Simulation summary

Within DFT (r2SCAN), an O atom (bonded to 1 In and 2 Ga; 2.00 Å from the defect) at interstitial H (charge +1; as a hydroxyl; nearest metals In at 2.8 Å, In at 2.8 Å, Ga at 2.8 Å, In at 2.9 Å and Ga at 2.9 Å) in low-density amorphous InGaZnO4 (4.75 g/cm³) (remark: not checked against measurements; a learned potential made the glass; without the cell's charged background, about 0.2 eV higher per unit of positive charge; with the core hole its sign may differ) is found to have an O 1s binding energy shift in the initial-state approximation, relative to the O mean in the pristine film of 0.80 eV and an initial-state ΔBE(O 1s) vs. the same atom without the defect of 0.35 eV.